DFT results

crystal	symmetry	system	method	remark	defect formation energy [eV]
O$_5$RuW	Pmma	neutral oxygen vacancy (next to 2 Ru and 1 W), vs. pure elements, 28 atoms/cell	HSE	doubtful: it includes the strain energy of another functional's geometry	3.2
InN$_6$Sc$_3$Y$_2$	C2	neutral scandium vacancy (site 3 of 3), vs. pure elements, 36 atoms/cell	HSE	doubtful: it includes the strain energy of another functional's geometry	11.0
MgSn3Zn2O6	Cm	neutral Mg-on-Zn antisite (site 1 of 2), 24-atom cell, from the pure elements	SevenNet-l3i5+D3(BJ) (machine-learned potential)	-	-2.4
YMnRuC2	I-4m2	neutral Mn vacancy, 25-atom cell, from the pure elements	PET-OMat-S (machine-learned potential)	-	0.2